DFT results

Task: estimate the HSEsol result for tetragonal NaCuBe2As2 in P4/nmm.
Answer: calculated band gap 1.42 eV

Q: What does r²SCAN give for cubic Fe2TiGa in Fm-3m?
A: The calculated band gap is 0.00 eV.

Task: estimate the HSE06 result for orthorhombic Be2BO2(BO3) in Ima2.
Answer: calculated band gap 7.18 eV

Q: What does r²SCAN give for tetragonal KAgO2 in P4/mmm?
A: The calculated band gap is 0.00 eV.

Q: What does HSE06 give for trigonal Ga2HfS4 in P3m1?
A: The calculated band gap is 1.36 eV.

Task: estimate the HSE06 result for orthorhombic Ba3Ag2AuP3 in Cmcm.
Answer: calculated band gap 0.45 eV

Task: estimate the r2SCAN+U result for MnGa4O8 in C2/m.
Answer: calculated band gap 2.03 eV

Task: estimate the r2SCAN+rVV10 result for triclinic Au2Sc3F15 in P-1.
Answer: calculated band gap 2.75 eV

Q: What does r2SCAN+rVV10 give for monoclinic CoVF8 in P2_1?
A: The calculated band gap is 1.17 eV.

Q: What does HSE06 give for tetragonal CsZn4As3 in P4/mmm?
A: The calculated band gap is 0.59 eV.

Task: estimate the r²SCAN result for rhombohedral NaSbN2 in R-3m.
Answer: calculated band gap 2.15 eV

Q: What does HSE06 give for monoclinic Na2Ca3Sb4 in P2_1/c?
A: The calculated band gap is 0.94 eV.

Task: estimate the r²SCAN result for rhombohedral LiAgSnF6 in R3.
Answer: calculated band gap 3.15 eV

Task: estimate the rev-vdW-DF2 result for rhombohedral Lu2CI2 in R-3m.
Answer: calculated band gap 0.30 eV

Task: estimate the r2SCAN+rVV10 result for Rb3Cu4Br12 in Im-3m.
Answer: calculated band gap 0.00 eV

Task: estimate the HSE06 result for tetragonal LiVN2 in P4_12_12.
Answer: calculated band gap 1.84 eV